{"formula": "Ba4AgPbP", "sg": "#123", "xc": "r2SCAN", "net magnetization [μB/atom]": 0.05}
{"formula": "ScRhGe2", "sg": "#55", "xc": "r2SCAN", "net magnetization [μB/atom]": 0.00}
{"formula": "CoNiBe3", "sg": "Cmcm", "xc": "r2SCAN", "net magnetization [μB/atom]": 0.00}
{"formula": "HfZn3", "sg": "#221", "xc": "r2SCAN+rVV10", "net magnetization [μB/atom]": 0.00}
{"formula": "Cd3W4Se8Br6", "sg": "P312", "xc": "r2SCAN+rVV10", "net magnetization [μB/atom]": 0.00}
{"formula": "CaLaO(BO3)", "sg": "#146", "xc": "r2SCAN", "net magnetization [μB/atom]": 0.00}
{"formula": "K2UZrO6", "sg": "#225", "xc": "PBEsol", "net magnetization [μB/atom]": 0.00}
{"formula": "NaGeI3", "sg": "#1", "xc": "r2SCAN+rVV10", "net magnetization [μB/atom]": 0.00}
{"formula": "Y2Tl3O2", "sg": "#139", "xc": "r2SCAN+rVV10", "net magnetization [μB/atom]": 0.00}
{"formula": "KCu2S4", "sg": "P-4m2", "xc": "r2SCAN", "net magnetization [μB/atom]": 0.00}
{"formula": "K3SbS4", "sg": "#160", "xc": "r2SCAN", "net magnetization [μB/atom]": 0.00}
{"formula": "Zr4ON4", "sg": "#87", "xc": "r2SCAN", "net magnetization [μB/atom]": 0.00}
{"formula": "Mg2ZnReN4", "sg": "#31", "xc": "r2SCAN", "net magnetization [μB/atom]": 0.00}
{"formula": "ZrHgH2", "sg": "#166", "xc": "r2SCAN", "net magnetization [μB/atom]": 0.00}
{"formula": "Cs2MoAs2", "sg": "R-3", "xc": "r2SCAN", "net magnetization [μB/atom]": 0.00}
{"formula": "KTaS2", "sg": "#194", "xc": "r2SCAN", "net magnetization [μB/atom]": 0.00}
{"formula": "BiCl3", "sg": "P63/m", "xc": "optB86b-vdW", "net magnetization [μB/atom]": 0.00}
{"formula": "RbTaMoO6", "sg": "#1", "xc": "r2SCAN", "net magnetization [μB/atom]": 0.00}
{"formula": "CuSe2", "sg": "#166", "xc": "PBEsol", "net magnetization [μB/atom]": 0.00}
{"formula": "cotunnite SrF2", "xc": "HSE06", "net magnetization [μB/atom]": 0.00}
{"formula": "Li4C2H3", "sg": "P-6m2", "xc": "r2SCAN", "net magnetization [μB/atom]": 0.00}
{"formula": "Ce3O2N2Te", "sg": "#115", "xc": "r2SCAN", "net magnetization [μB/atom]": 0.00}
{"formula": "NaGa2Al2", "sg": "I4/mmm", "xc": "r2SCAN", "net magnetization [μB/atom]": 0.00}
{"formula": "K2Sr2Sb4I3", "sg": "#139", "xc": "optB86b-vdW", "net magnetization [μB/atom]": 0.00}
{"formula": "Li2AuGa", "sg": "F-43m", "xc": "r2SCAN", "net magnetization [μB/atom]": 0.00}
{"formula": "rhombohedral K2Sn2O3", "sg": "R-3m", "xc": "r2SCAN", "net magnetization [μB/atom]": 0.00}
{"formula": "SrHf2N3", "sg": "#164", "xc": "r2SCAN+rVV10", "net magnetization [μB/atom]": 0.00}
{"formula": "Cs2MnBr6", "sg": "#225", "xc": "r2SCAN+U+rVV10", "net magnetization [μB/atom]": 0.00}
{"formula": "PbP", "sg": "R3m", "xc": "r2SCAN", "net magnetization [μB/atom]": 0.00}
{"formula": "Li2SiAs2", "sg": "#122", "xc": "r2SCAN+rVV10", "net magnetization [μB/atom]": 0.00}
{"formula": "LiPtH3", "sg": "#221", "xc": "r2SCAN", "net magnetization [μB/atom]": 0.00}
{"formula": "BaSrSnSeS3", "sg": "#40", "xc": "r2SCAN+rVV10", "net magnetization [μB/atom]": 0.00}